Calculated properties

At the ωB97M-V//ωB97X-D3(BJ) level, dissociative electron attachment to gas-phase Nb(SH)2 producing Nb(SH)⁻ and SH (remark: not checked against measurements; a ground state's spin is unsure) shows a thermochemical threshold energy at 0 K of 2.77 eV. According to B2GP-PLYP-D3(BJ)//ωB97X-D3(BJ), dissociative electron capture by gaseous SiF2(SH) to give SiF(SH)⁻ and atomic fluorine (remark: not checked against measurements) has a thermochemical threshold energy at 0 K of 4.06 eV. At the PBE0-D3(BJ)//ωB97X-D3(BJ) level, the gas-phase dissociative ionization e⁻ + PCl2(NHtBu) → PCl(NHtBu) + Cl⁺ + 2 e⁻ (remark: not checked against measurements) shows a thermochemical threshold energy at 0 K of 16.42 eV. According to CCSD(T)//ωB97X-D3(BJ), the gas-phase ion-pair formation e⁻ + WH2Cl3 → WH2Cl2⁺ + Cl⁻ + e⁻ (remark: not checked against measurements; a structure keeps a stray imaginary mode) has a thermochemical threshold energy at 0 K of 8.18 eV. At the r²SCAN-D4//ωB97X-D3(BJ) level, the gas-phase electron-impact dissociative ionization PtBr4 + e⁻ → Br⁺ + PtBr3 + 2e⁻ (remark: not checked against measurements; a ground state's spin is unsure) shows a thermochemical threshold energy at 0 K of 13.73 eV. At the B2GP-PLYP-D3(BJ)//ωB97X-D3(BJ) level, the gas-phase ion-pair formation e⁻ + PbCl2 → PbCl⁺ + Cl⁻ + e⁻ (remark: not checked against measurements) shows a thermochemical threshold energy at 0 K of 7.26 eV. According to B2GP-PLYP-D3(BJ)//ωB97X-D3(BJ), the gas-phase dissociative electron attachment e⁻ + MoOCl(OtBu) → MoO(OtBu)⁻ + Cl (remark: not checked against measurements) has a thermochemical threshold energy at 0 K of 3.45 eV. According to PBE0-D3(BJ)//ωB97X-D3(BJ), the gas-phase dissociative electron attachment e⁻ + n-Si4H10 → SiH3SiH2SiH2SiH2 + H⁻ (parent molecule: tetrasilane) (remark: not checked against measurements) has a thermochemical threshold energy at 0 K of 2.97 eV. According to CCSD(T)//ωB97X-D3(BJ), the gas-phase dissociative electron attachment e⁻ + Al(iBu) → Al + iBu⁻ (remark: not checked against measurements) has a thermochemical threshold energy at 0 K of 2.71 eV. At the r²SCAN-D4//ωB97X-D3(BJ) level, dissociative electron capture by gaseous ZrClBr3 to give ZrClBr2⁻ and atomic bromine (remark: not checked against measurements; a ground state's spin is unsure) shows a thermochemical threshold energy at 0 K of 2.85 eV. According to B2GP-PLYP-D3(BJ)//ωB97X-D3(BJ), the gas-phase DEA channel GaCl(NH2) + e⁻ → GaCl + NH2⁻ (remark: not checked against measurements) has a thermochemical threshold energy at 0 K of 0.72 eV. According to PBE0-D3(BJ)//ωB97X-D3(BJ), the gas-phase dissociative ionization e⁻ + GaMe → Ga⁺ + CH3 + 2 e⁻ (remark: not checked against measurements) has a thermochemical threshold energy at 0 K of 8.64 eV. According to ωB97M-V//ωB97X-D3(BJ), the gas-phase dissociative electron attachment e⁻ + Al(EtCp)Me2 → Al(EtCp)Me + CH3⁻ (remark: not checked against measurements) has a thermochemical threshold energy at 0 K of 3.35 eV. According to r²SCAN-D4//ωB97X-D3(BJ), the polar dissociation of an isolated Al(SiH3)Cl molecule to Al(SiH3)⁺ and Cl⁻ by electron impact (remark: not checked against measurements) has a thermochemical threshold energy at 0 K of 7.79 eV. At the CCSD(T)//ωB97X-D3(BJ) level, dissociative electron ionisation of an isolated CHFBrI molecule into CHBrI⁺, atomic fluorine and 2 outgoing electrons shows a thermochemical threshold energy at 0 K of 12.37 eV. At the ωB97M-V//ωB97X-D3(BJ) level, the gas-phase dissociative electron attachment e⁻ + ZnMe2 → ZnMe⁻ + CH3 (remark: not checked against measurements) shows a thermochemical threshold energy at 0 K of 2.37 eV. At the PBE0-D3(BJ)//ωB97X-D3(BJ) level, the gas-phase ion-pair formation e⁻ + HfCp2F2 → HfCp2F⁺ + F⁻ + e⁻ (remark: not checked against measurements) shows a thermochemical threshold energy at 0 K of 8.67 eV. According to B2GP-PLYP-D3(BJ)//ωB97X-D3(BJ), the process e⁻ + SiH2=NH → SiHNH⁻ + H (DEA, gas phase) (parent molecule: silanimine) (remark: not checked against measurements) has a thermochemical threshold energy at 0 K of 1.75 eV. According to B2GP-PLYP-D3(BJ)//ωB97X-D3(BJ), the gas-phase dissociative ionization e⁻ + InMe(OSiH3) → InMe + SiH3O⁺ (rearranged) + 2 e⁻ (remark: not checked against measurements) has a thermochemical threshold energy at 0 K of 8.92 eV. At the PBE0-D3(BJ)//ωB97X-D3(BJ) level, the gas-phase ion-pair formation e⁻ + InMe2(NCO) → InMe2⁺ + NCO⁻ + e⁻ (remark: not checked against measurements) shows a thermochemical threshold energy at 0 K of 6.51 eV. At the B2GP-PLYP-D3(BJ)//ωB97X-D3(BJ) level, the gas-phase dissociative electron attachment e⁻ + ZrF(NMe2) → Zr(NMe2)⁻ + F (remark: not checked against measurements; a ground state's spin is unsure; spin-contaminated) shows a thermochemical threshold energy at 0 K of 6.34 eV. According to ωB97M-V//ωB97X-D3(BJ), the gas-phase dissociative ionization e⁻ + C5Me5H → C5Me5⁺ + H + 2 e⁻ (parent molecule: pentamethylcyclopentadiene) has a thermochemical threshold energy at 0 K of 10.13 eV. At the B2GP-PLYP-D3(BJ)//ωB97X-D3(BJ) level, the gas-phase dissociative ionization e⁻ + GaMe3(PMe3) → GaMe2(PMe3) + CH3⁺ + 2 e⁻ (remark: not checked against measurements) shows a thermochemical threshold energy at 0 K of 12.99 eV. At the PBE0-D3(BJ)//ωB97X-D3(BJ) level, the gas-phase dissociative electron attachment e⁻ + SiCl2(SMe2) → SiCl(SMe2)⁻ + Cl (remark: not checked against measurements; a ground state's spin is unsure) shows a thermochemical threshold energy at 0 K of 3.58 eV.